[PET-OMat-S (machine-learned potential)] IrBO3 in R-3c: shear modulus (Hill average) = 112.3 GPa, Young's modulus (Hill average) = 289.7 GPa, elastic constant C11 = 442.3 GPa, elastic constant C12 = 171.1 GPa, elastic constant C13 = 163.2 GPa, elastic constant C33 = 258.9 GPa
[WC] MgNi2Ga in Fm-3m: volume = 12.6 Å³ per atom
[r²SCAN] NaLiZnS2 in P3m1: hole mass (harmonic mean over directions) = 0.792 m_e
[PET-OMat-S (machine-learned potential)] Lu4GeAsSe2 in P2/m: volume = 23.2 Å³ per atom